DFT results

Within r²SCAN ΔSCF on r²SCAN+rVV10 geometries, a Cl atom (in Cl2Si; bonded to Si; one of 2 alike) of reacted SiCl2 (turned into Cl2HOSi (with OH from the slab, on Al)) on amorphous Al₂O₃ with 7.2 OH groups/nm² (adsorbed at a surface density of 0.90 × 10¹⁴ per cm²) (remark: its lab check passed, but had no case like this; one small patch, and a learned potential made the glass; the surface is metastable, as it has a lower form; other products may be lower) is found to have a core-level Cl 2p3/2 binding energy (from the vacuum level of the adsorbate-free surface, calibrated to one measured line) of 204.23 eV.
Within binary-encounter-Bethe (BEB) theory on Hartree-Fock orbitals with an ωB97M-V threshold, gaseous AlMe2Br (name: bromodimethylaluminium) (remark: not checked against measurements) is found to have a total electron-impact ionization cross section at 70 eV of 12.9 Å², a total electron-impact ionization cross section at 100 eV of 12.1 Å², a total electron-impact ionization cross section at 200 eV of 9.22 Å², a total electron-impact ionization cross section at 500 eV of 5.21 Å² and a total electron-impact ionization cross section at 1000 eV of 3.11 Å².
gaseous BBr3 (name: boron tribromide) was studied in CCSD(T)//ωB97X-D3(BJ), where its vertical ionization energy equals 10.61 eV and its adiabatic ionization energy equals 10.46 eV.
W at the Σ19 symmetric tilt grain boundary of bcc Mo with boundary plane (116) and tilt axis [11̄0] (segregation site: most open Mo, boundary area per solute atom = 0.61 nm²) was studied in r²SCAN (remark: this method missed its lab check), where its segregation energy from a substitutional site in bulk Mo (negative if bound) equals 0.23 eV.
the Σ25 (430)[001] symmetric tilt grain boundary in rock-salt ZrN was studied in r²SCAN (remark: not checked against measurements; may depend on the cell's size), where its grain boundary energy equals 1.798 J/m² and its excess volume per area equals 0.36 Å.
The reaction La-O + H2O → La-OH + H-O of one molecule with one La-O bond in a-La₂Si₂O₇ (one 2.36 Å bond screened for low product energy, nearest neighbours 7 O for the attacked La and 3 La for the leaving O, whose remaining bonds lie 109° and 110° from this one) was studied in r²SCAN on r²SCAN+rVV10 geometries (remark: the same calculation in r2SCAN+rVV10 missed its lab check on reaction energies; a learned potential made the glass; other bonds change too; the search is unsure in glasses with a metal; the molecule falls apart with no barrier; the attacked bond doesn't fully break), where its reaction energy (from the free gas and the empty glass, negative if favourable) equals -1.67 eV.
the gas-phase ion-pair formation e⁻ + GeMe2Cl → GeMeCl⁺ + CH3⁻ + e⁻ was studied in ωB97M-V//ωB97X-D3(BJ) (remark: not checked against measurements), where its thermochemical threshold energy at 0 K equals 10.39 eV.
an added carbon atom in amorphous Ta₃₆Si₁₄N₅₀ (averaged over structural models) was studied in r²SCAN on a learned potential's geometries (remark: a learned potential made the glass), where its mean hop length along the easiest endless path equals 1.2 Å.
F at the Mo(110)/TiN(111) coincidence interface with N-terminated TiN (area per solute 0.98 nm², supercell with 14:13 surface cells, rotation angle 0.8°, in-plane strains in TiN of 0.2% and -2.7%) was studied in r²SCAN (remark: this method missed its lab check; an idealized interface, with no sites tried inside the TiN; the fracture surfaces are metastable), where its Rice-Wang change in the work of separation per solute atom (negative if embrittling) (solute on the TiN fracture surface) equals -2.68 eV and its change in the work of separation per area (solute on the TiN fracture surface) equals -0.44 J/m².
Within r²SCAN+rVV10, SiHCl3 adsorbed on amorphous SiO₂ with 4.1 OH/nm² (in-plane cell area 1.45 nm²) (remark: one patch of a glass that a learned potential made; the slab has a lower form) is found to have a change in the cell's dipole moment on adsorption (positive if its positive end points outward) of 0.09 e Å, a zero-point correction to the adsorption energy of 0.01 eV and a harmonic entropy of adsorption (250 °C, 1 bar) of -152 J/(mol K).
Within r²SCAN (VASP), Pb_Ru at the (111) intrinsic stacking fault in Ru (Fm3̄m, #225) (remark: not checked against measurements; the reference site may not be converged) is found to have a segregation energy (on the site nearest the fault plane, negative if bound) of 1.026 eV and a segregation energy (on the lowest site near the fault, negative if bound) of -0.072 eV.
An O atom (bonded to 1 In, 1 Ga and 1 Zn; 3.99 Å from the defect) at interstitial H (charge -1; as a hydroxyl; nearest metals Ga at 2.4 Å, Ga at 2.5 Å, Zn at 2.5 Å, Zn at 3.2 Å and In at 3.4 Å) in low-density non-crystalline InGaZnO₄ (mass density 4.75 g/cm³) was studied in LAK on r²SCAN geometries (remark: such values missed their lab check; a learned potential made the glass; metals trap two of the electrons, and in HSE06 such forms are almost never as stable as charge +1; includes a lasting rearrangement of the glass; the sign means little, as η is near 1), where its quadrupole coupling C_Q of ¹⁷O equals -4.20 MHz.
An O atom (bonded to 1 In, 1 Ga and 2 Zn; 3.25 Å from the defect) at an O vacancy (charge 0; the missing O was bonded to 4 Zn; nearest metals Zn at 1.5 Å, Zn at 1.8 Å, Zn at 1.9 Å, Zn at 2.8 Å and Zn at 3.3 Å) in amorphous 1:1:4 indium-gallium-zinc oxide was studied in HSE06 on r²SCAN geometries (remark: such values missed their lab check; a learned potential made the glass), where its quadrupole coupling C_Q of ¹⁷O equals -2.99 MHz.
gaseous RhMeF2 (name: difluoro(methyl)rhodium) was studied in PBE0-D3(BJ)//ωB97X-D3(BJ) (remark: not checked against measurements), where its vertical ionization energy equals 10.03 eV, its adiabatic ionization energy equals 9.83 eV, its vertical electron affinity equals 2.33 eV, its adiabatic electron affinity equals 2.57 eV and its anion vertical detachment energy equals 2.84 eV.
adsorbed HfCl₄ on a bare monoclinic HfO₂ (001) surface (undissociated, 0.95 molecules/nm²) was studied in r²SCAN+rVV10 (remark: partly dissociated, with a bond stretched by over 18%; the surface is metastable, as it has a lower form; a bond of the surface opens), where its shortest bond from adsorbate Cl to surface Hf equals 2.57 Å, its shortest bond from adsorbate Hf to surface O equals 1.98 Å and its largest change in Hf-Cl bond length on adsorption equals 0.439 Å.
The reaction Si-CH3 + H2O → Si-OH + CH4 of one molecule with one Si-CH3 bond in porous OSG (SiCOH) with CH3/Si = 2/3 (Si₂₇C₁₈O₄₅H₅₄ cell) (activated complex formed at one 1.84 Å bond taken as typical, where the attacked silicon bonds to 3 O and 1 C and the departing carbon to 3 H and 1 Si, making angles of 111°, 111° and 111° with the bond) was studied in r²SCAN+rVV10 (remark: the glass is a bond-switching model), where its imaginary wavenumber with the rest of the glass held still equals 1122 cm-1, its distance from the attacked Si to the leaving C equals 2.16 Å, its distance from the attacked Si to the molecule's O equals 1.85 Å, its distance from the molecule's O to the transferred H equals 1.24 Å and its distance from the leaving C to the transferred H equals 1.34 Å.
Within HSE06-D3(BJ) on r²SCAN+rVV10 geometries, an antiparallel bilayer of BN in Ab Cb stacking (sites lettered from the bottom, anions in capitals) (remark: not checked against measurements; sensitive to the layer spacing, which this method didn't relax) is found to have an energy relative to Ab Ba stacking of 5.87 meV per unit cell.
an isolated neutral Tc–Pb atom pair (lowest state found, impact parameter b = 0, vs. Ecm) was studied in scalar-relativistic r²SCAN (remark: not checked against measurements), where its distance of closest approach (at 300 eV) equals 0.996 Å, its distance of closest approach (at 1000 eV) equals 0.748 Å and its distance of closest approach (at 3000 eV) equals 0.547 Å.
Within r²SCAN+rVV10//rev-vdW-DF2, the reaction POF3* → PF2O* + F* on Rh(211) (remark: the same calculation in rev-vdW-DF2 missed its lab check; the slab's lower magnetic state isn't used) is found to have an activation barrier from the adsorbed reactant of 0.14 eV and an energy of the transition state relative to the gas-phase reactant of -0.91 eV.
an isolated pair of neutral Be and Si atoms (lowest electronic state found, relative to the separate atoms) was studied in scalar-relativistic r²SCAN (remark: not checked against measurements), where its interaction energy (0.05 Å apart) equals 11510.9 eV, its interaction energy (0.07 Å apart) equals 7362.5 eV, its interaction energy (0.1 Å apart) equals 4394.2 eV, its interaction energy (0.125 Å apart) equals 3090.8 eV, its interaction energy (0.15 Å apart) equals 2280.2 eV and its interaction energy (0.2 Å apart) equals 1381.0 eV.
Within RPBE-D3//r²SCAN+rVV10, DMAC (AlMe2Cl) on bare GaN(101̄0) (undissociated, 1.01 molecules/nm²) (remark: not checked against measurements; at best metastable, as a reacted form is lower in r2SCAN+rVV10) is found to have an adsorption energy (against half a free [AlMe2Cl]2 molecule) of -2.00 eV.
Within harmonic transition-state theory on RPBE//rev-vdW-DF2, the step in which surface-bound Al(CH₃CH(CH₂)CH₃)2 and TiCl₄ react to leave Al(CH₃CH(CH₂)CH₃)2Cl and TiCl₃ bound to the aluminum-terminated (110) face of gamma-TiAl (remark: may include the slab's own magnetism; the program warned about an electronic state; a lower minimum lies just before the saddle) is found to have a log10 of the forward rate constant in s⁻¹ (200 °C, per site at unit coverages) of 8.1, a log10 of the forward rate constant in s⁻¹ (300 °C, per site at unit coverages) of 9.0 and a log10 of the forward rate constant in s⁻¹ (400 °C, per site at unit coverages) of 9.5.
gaseous NbO(OH) (name: hydroxooxoniobium) was studied in PBE0-D3(BJ)//ωB97X-D3(BJ) (remark: not checked against measurements; a ground state's spin is unsure), where its adiabatic electron affinity equals 1.10 eV and its anion vertical detachment energy equals 1.31 eV.
an unsupported 6-cation-layer Hf₀.₅Zr₀.₅O₂ (1̄11) slab cleaved from the monoclinic P21/c phase (Hf and Zr in alternate planes, bare, doped with 2 N for O and 1 O vacancy per 44 Å² cell, dopants in the second cation layer) was studied in LDA on r²SCAN+rVV10 geometries (remark: the same calculation in r2SCAN+rVV10 missed its lab check; includes a move of the O vacancy to the surface), where its segregation energy from the film's middle (negative if favorable) equals -0.543 eV per N.
Within r²SCAN + dilute-defect thermodynamics with r²SCAN vibrations, a Si-on-Ca antisite defect in CaSi (Cmcm, #63) (remark: not checked against measurements; uses lower magnetic states in which it wasn't relaxed) is found to have a log10 of the equilibrium concentration per lattice site at 400 °C (stoichiometric crystal) of -15.6, a log10 of the equilibrium concentration per lattice site at 400 °C (0.2 at.% excess Ca) of -30.8 and a log10 of the equilibrium concentration per lattice site at 400 °C (0.2 at.% excess Si) of -2.7.
Within rev-vdW-DF2, the reaction Pt(CH2)(CH3)2(Cp)* → Pt(CH3)2(Cp)* + CH2* on Si-terminated PtSi(011) (axes b < a < c) (remark: this method missed its lab check) is found to have an activation barrier from the adsorbed reactant of 1.11 eV.
Within HSE06 on r²SCAN+rVV10 geometries, wurtzite AlN with O replacing N at the 180° domain wall on (101̄0) (IDB* zigzag inversion boundary, net charge +1 on the defect, defect density on the wall 1 per 93 Å²) (remark: not checked against measurements; uncorrected for its images' field, which can attract the wall) is found to have a binding energy to the wall (positive if they attract) of 0.139 eV and a size of its energy difference between the two domains of 0.000 eV.
Within binary-encounter-Bethe (BEB) theory on Hartree-Fock orbitals with an ωB97M-V threshold, gaseous GeMe(NH2)2 (name: diamido(methyl)germanium) (remark: not checked against measurements) is found to have a total electron-impact ionization cross section at 50 eV of 11.0 Å², a total electron-impact ionization cross section at 70 eV of 11.6 Å², a total electron-impact ionization cross section at 100 eV of 11.2 Å², a total electron-impact ionization cross section at 200 eV of 8.77 Å², a total electron-impact ionization cross section at 500 eV of 5.09 Å² and a total electron-impact ionization cross section at 1000 eV of 3.07 Å².
Within r²SCAN-D4/SMD//B3LYP-D4, the joint attack of HF and H₃O⁺ on Si(OH)₃-OZr(OH)₃ (a cluster representing zirconium silicate) that breaks the Si–O bond in water (3 extra explicit H2O, [preassociated etchant] = 1 M, associative mechanism) (remark: this method missed its lab check; the metal has fewer neighbors than in many solids, so may react far more easily than its film; the metal may hold too few waters; forms with a further bridge, which can be much lower, were left out) is found to have a Gibbs energy barrier at 25 °C (largest rise from the reactants or any minimum reached first) of 44.9 kJ/mol and a log10 of the Eyring rate per bond in s⁻¹ (25 °C, 1 mol/L of preassociated etchant) of 4.9.
an isolated neutral Ne–Cr atom pair (unrestricted formalism, lowest electronic state obtained) was studied in scalar-relativistic r²SCAN, where its expectation value of S² (0.4 Å apart) equals 0.00, its expectation value of S² (0.45 Å apart) equals 0.00, its expectation value of S² (0.5 Å apart) equals 0.00, its expectation value of S² (0.6 Å apart) equals 0.00, its expectation value of S² (0.7 Å apart) equals 0.00 and its expectation value of S² (0.8 Å apart) equals 0.00.
gaseous AlEt3(OMe2) was studied in PBE0-D3(BJ), where its Al-C distance (centre to ligand) equals 1.985 Å, its Al-O distance (centre to ligand) equals 2.013 Å, its intrinsic atomic orbital charge on the central Al equals 1.04 e and its Bader charge on the central Al equals 2.35 e.
Within rev-vdW-DF2, the reaction SiH3CH2CHCH2* → SiH2CH2CHCH2* + H* on Si-terminated NiSi2(111) (remark: not checked against measurements) is found to have a reaction energy (each species adsorbed separately) of -0.65 eV.